Computed values

RuIr5 (Cmmm), +2% biaxial strain in the (001) plane by r2SCAN+SOC → calculated bandgap energy 0.0 eV
rhombohedral InAl₃BN₅ (R3m) by HSE06 (remark: doubtful: it includes the strain energy of another functional's geometry) → ΔHf -0.8 eV atom⁻¹
tetragonal zirconium hafnium copper nitride ZrHf₂CuN (P4/mmm) by PET-OMAD-S (machine-learned potential) → C44 51.58 GPa, Poisson's ratio (Voigt–Reuss–Hill average) 0.310, polycrystalline longitudinal elastic wave velocity vl 4.862 km s⁻¹, polycrystalline transverse sound velocity 2.551 km s⁻¹, elastic Debye temperature θD 335.0 K
cubic intermetallic AuSnBi (F4̄3m) by PET-OMat-S (machine-learned potential) → lowest optical phonon frequency at Γ (imaginary shown as negative) 83.79 1/cm
tetragonal lithium strontium antimonide LiSrSb (P4/nmm) by PBEsol (remark: doubtful) → electron band mass 0.15 m0
orthorhombic Mg₂ZnCdPt₂O₈ (Imm2) by HSE06 → calculated direct band gap 2.708 eV
pyroxene-type BiGaO₃ by r2SCAN → average volume per atom 14 Å³/atom
orthorhombic CdZn₃SeTe₃ (Amm2), (010) biaxial strain, ε∥ = +1%, ε⊥ = 0 by PBEsol → strain energy per atom 2.020 meV/atom, average in-plane normal stress (+ tensile, − compressive) 1.134 GPa
rhombohedral zinc silicon nitride (R3m) by r2SCAN → electron band mass 0.25 m0
tetragonal cesium lithium selenide CsLiSe (P4/nmm) by PBEsol → average volume per atom 28 Å³/atom
CdSn2As2 (R-3m) by TM → electronic DOS in a window of about ±0.2 eV centered on the Fermi energy 0.291 states/eV per atom
Mo3S5Te (Cm) by rVV10 → average volume per atom 20 Å³/atom